compound; space group; method; Sc-3d N(E_F) per eV per Sc atom; Ir-5d N(E_F) per eV per Ir atom
ScIr5; Cmmm; r2SCAN meta-GGA; 0.26; 0.86